Simulation summary

Formula, Space group, Functional, Total magnetic moment per atom [μ_B/atom]
Ni₅OF₈, "C2/m, No. 12", r2SCAN+U, 0.00
Os₁₀Ta₃Zr₂Sc₅, "I4/mmm, No. 139", DFT (r2SCAN), 0.00